Calculations on LaB$_6$ (space group No. 221) with MACE-MPA-0 (machine-learned potential) yield a lowest zone-center optical phonon frequency (negative if imaginary) of 161.4 cm-1. Calculations on a free-standing 2D crystal of BiGeSbTe4 with SevenNet-0 (machine-learned potential) yield a lowest zone-center optical phonon frequency (negative if imaginary) of 27.60 cm-1. With PET-OMat-S (machine-learned potential), we obtain for TiIrAl (space group P3m1) a lowest zone-center optical phonon frequency (negative if imaginary) of 100.7 cm-1. With PET-OMAD-S (machine-learned potential), we obtain for Ti4Si3Ge (space group P2/m) a lowest zone-center optical phonon frequency (negative if imaginary) of 17.59 cm-1. Calculations on an atomically thin sheet of MoTe$_2$ (+1% biaxial strain in its plane) with PBEsol yield a lowest zone-center optical phonon frequency (negative if imaginary) of 117.5 cm-1. With SevenNet-l3i5 (machine-learned potential), we obtain for AuReO4 (space group I41/a) a lowest zone-center optical phonon frequency (negative if imaginary) of -32.73 cm-1. Calculations on cubic spinel ZnAl$_2$S$_4$ with SevenNet-0+D3(BJ) (machine-learned potential) yield a lowest zone-center optical phonon frequency (negative if imaginary) of 113.8 cm-1. With PBE, we obtain for wurtzite GaP (space group P63mc) (+3% biaxial strain in the (0001) plane, other dimensions held) a lowest zone-center optical phonon frequency (negative if imaginary) of 80.31 cm-1. Calculations on ordered AlP$_{0.4}$As$_{0.6}$ (space group No. 119) with PBEsol yield a lowest zone-center optical phonon frequency (negative if imaginary) of 74.35 cm-1, an orientationally averaged electronic relative permittivity ε$_r$,∞ of 9.035 and a polarization-averaged long-wavelength refractive index of 3.006. With MACE-MPA-0 (machine-learned potential), we obtain for L10 PtPd (space group No. 123) (-0.5% biaxial strain in the (001) plane) a lowest zone-center optical phonon frequency (negative if imaginary) of 125.6 cm-1. With PET-OMAD-S (machine-learned potential), we obtain for ordered Sn$_{0.5}$Ge$_{0.25}$Si$_{0.25}$ (space group No. 160) (at 1 GPa) a lowest zone-center optical phonon frequency (negative if imaginary) of 38.57 cm-1. With PBE, we obtain for NiSi$_2$ (space group No. 225) a lowest zone-center optical phonon frequency (negative if imaginary) of 303.4 cm-1. With MACE-MPA-0+D3(BJ) (machine-learned potential), we obtain for Li$_2$AsTaO$_6$ (space group No. 146) a lowest zone-center optical phonon frequency (negative if imaginary) of 122.2 cm-1. With CHGNet 0.3.0 (machine-learned potential), we obtain for InGa$_2$N$_3$ (space group No. 119) a lowest zone-center optical phonon frequency (negative if imaginary) of 100.8 cm-1. Calculations on ordered InSb$_{0.25}$As$_{0.75}$ (space group No. 215) with PET-OMAD-S (machine-learned potential) yield a lowest zone-center optical phonon frequency (negative if imaginary) of 47.17 cm-1. With PET-OMat-S (machine-learned potential), we obtain for VC (space group P-6m2) a lowest zone-center optical phonon frequency (negative if imaginary) of 508.7 cm-1. Calculations on P$_2$TaNbO$_8$ (space group No. 119) with MACE-MPA-0 (machine-learned potential) yield a lowest zone-center optical phonon frequency (negative if imaginary) of -32.13 cm-1. With PBEsol, we obtain for YAl3N4 (space group Pm-3m) (on the lattice of ScAl3N4) a lowest zone-center optical phonon frequency (negative if imaginary) of -185.7 cm-1 and an orientationally averaged electronic relative permittivity ε$_r$,∞ of 6.511. With SevenNet-0 (machine-learned potential), we obtain for ZnIn$_6$GeN$_8$ (space group No. 156) a lowest zone-center optical phonon frequency (negative if imaginary) of 69.35 cm-1. Calculations on ordered HgSe$_{0.4}$Te$_{0.6}$ (space group No. 160) (+2% biaxial strain in the (001) plane) with Stillinger-Weber (force field) yield a lowest zone-center optical phonon frequency (negative if imaginary) of 22.40 cm-1. With PBE, we obtain for anti-K2NiF4-type Ca$_4$As$_2$O a lowest zone-center optical phonon frequency (negative if imaginary) of 93.60 cm-1, an orientationally averaged electronic relative permittivity ε$_r$,∞ of 8.264 and a polarization-averaged long-wavelength refractive index of 2.875. With LDA, we obtain for α-Ti (space group P63/mmc) (+0.75% uniaxial strain along [0001]) a lowest zone-center optical phonon frequency (negative if imaginary) of 99.87 cm-1. Calculations on MgHgS2 (space group R3m) (-1.5% biaxial strain in the (0001) plane) with PET-MAD-S 1.6 (machine-learned potential) yield a lowest zone-center optical phonon frequency (negative if imaginary) of 45.88 cm-1. Calculations on Al2AsSb (space group R3m) with optB88-vdW yield a lowest zone-center optical phonon frequency (negative if imaginary) of 62.11 cm-1. Calculations on ThGa$_2$ (space group No. 191) (+1.5% biaxial strain in the (0001) plane, other dimensions held) with r²SCAN yield a lowest zone-center optical phonon frequency (negative if imaginary) of 17.27 cm-1. Calculations on ordered Hf$_{0.75}$Zr$_{0.25}$ (space group No. 25) (-2.4% biaxial strain in the (010) plane) with PBEsol yield a lowest zone-center optical phonon frequency (negative if imaginary) of 60.46 cm-1. With rigid-ion Morse (force field), we obtain for tetragonal BaTiO3 (space group P4mm) (+1.2% uniaxial strain along [001]) (remark: doubtful) a lowest zone-center optical phonon frequency (negative if imaginary) of 190.3 cm-1. With PET-OMat-S (machine-learned potential), we obtain for V$_4$C$_3$N (space group No. 221) a lowest zone-center optical phonon frequency (negative if imaginary) of 124.9 cm-1. With PET-OMat-S (machine-learned potential), we obtain for NbW (space group No. 65) a lowest zone-center optical phonon frequency (negative if imaginary) of 152.5 cm-1. With EAM (force field), we obtain for CoNiCu$_2$ (space group No. 156) a lowest zone-center optical phonon frequency (negative if imaginary) of 77.84 cm-1. With rev-vdW-DF2, we obtain for Sn$_2$GeSe$_6$ (space group No. 162) (-1.2% biaxial strain in the (0001) plane) a lowest zone-center optical phonon frequency (negative if imaginary) of 48.03 cm-1. Calculations on tetragonal SrZrO$_3$ with PBE yield a lowest zone-center optical phonon frequency (negative if imaginary) of -87.89 cm-1.